DFT results

Compound  Symmetry  System  Functional  Remark  Result
octalithium plumbate(2-1-13) slab  R-3  top layer Li, then Li, Li and 2 O, from the bulk band edges  DFT-HSE06  -  valence band maximum below the vacuum level 5.68 eV
BaOs2P2(101) slab  I4/mmm  top layer half a plane of Ba, then Os  DFT-r2SCAN  -  vacuum work function 3.09 eV
MgHg3Te4  Pmn21  (010) surface, ending in MgHgTe2 over Hg2Te2, from the bulk band edges  DFT-HSE06  -  electron affinity (EA) 4.64 eV
SrZr(BO3)2(01-12) slab  R-3  top layer O, then B, O, O and SrZr  DFT-r2SCAN  -  outward shift δz of outer O atoms with respect to mid-slab -1.87 Å
ordered zinc blende In0.5Ga0.5As  -  sodium interstitial migration, charge state +1  RPA+ on r2SCAN's orbitals  -  barrier height for (0 0 1) in-plane migration 0.82 eV
SrMg2Bi2(10-10) slab  P-3m1  top layer half a plane of Sr, then MgBi, from the bulk band edges  r2SCAN+rVV10  -  valence band maximum below the vacuum level 3.13 eV
monoclinic HfO2  P21/c  C on O's site next to Ca on Hf's site  DFT-r2SCAN  -  energy of the lowest-lying structure found with net charge -4 and pair distance 4.6 Å, referenced to the closest pair -0.86 eV; energy of the lowest-lying structure found with net charge -4 and pair distance 4.92 Å, referenced to the closest pair -1.01 eV
hexagonal Ga2S3  P61  N on S's site, site 6a at 0.0 0.35 0.87  r2SCAN with HSE06 band edges  further charges may be stable  zero-phonon line for electron capture in charge state 0 2.30 eV; relaxation energy for electron capture in charge state 0 0.58 eV; mean energy of the phonons coupled to electron capture by a center of charge 0 32 meV; lower limit of the Huang-Rhys parameter for electron capture at q = 0 18.1; classical CC-diagram barrier to nonradiative electron trapping by a defect of charge 0 1.29 eV; vertical emission energy for radiative electron capture by the 0 state 1.72 eV
RhSbS3  Pnma  hydrogen interstitial defect  r2SCAN with HSE06 band edges  -  (+/−) level relative to the valence band maximum 1.08 eV; (+/−) level's depth below the conduction band minimum 0.17 eV
Tb7FeI12(11-20) slab  R-3  top layer I, then I  r2SCAN+rVV10  4f moments left out  sphere-integrated magnetisation of the outermost iron atoms 0.59 μ_B
ZrTa2C3  Immm  -  DFT-r2SCAN  -  E_form -0.82 eV per atom
MgInAlTe4  I-4  chromium replacing magnesium, optimal growth conditions for forming the defect  r2SCAN+rVV10 with HSE06 band edges  -  midgap formation energy 0.79 eV